1. Y2Au3Ga5 (P-4m2): DFT (r2SCAN) ΔHf -0.61 eV/atom
2. Li7Fe6O13 (R-3, rhombohedral): r2SCAN+U ΔHf -1.88 eV/atom
3. Eu2Pt (Pa-3, cubic): DFT (PBE) ΔHf -0.74 eV/atom
4. Ba3Ir4Sn4 (I-43m): DFT (r2SCAN) ΔHf -0.55 eV/atom
5. CsC2N3 (cesium dicyanamide) (P1, triclinic): DFT (PBEsol) ΔHf -0.28 eV/atom
6. BaCuGe (P6_3/mmc, hexagonal): DFT (r2SCAN) ΔHf -0.41 eV/atom
7. SrN2 (strontium diazenide) (I4/mmm, tetragonal): r2SCAN+rVV10 ΔHf -0.73 eV/atom
8. Ti3AuC2 MAX phase: DFT (r2SCAN) ΔHf -0.85 eV/atom